DFT results

* glassy InGaZnO4, Zn atom (bonded to 5 O; 2.47 Å from the defect) at an O vacancy (charge +2; the missing O was bonded to 1 In, 1 Ga and 2 Zn; nearest metals Zn at 1.9 Å, Ga at 2.4 Å, Zn at 2.5 Å, In at 2.6 Å and Ga at 3.4 Å): LAK on r2SCAN geometries (remark: such values missed their lab check; a learned potential made the glass; includes a lasting rearrangement of the glass) ⁶⁷Zn NMR quadrupolar coupling parameter C_Q 11.3 MHz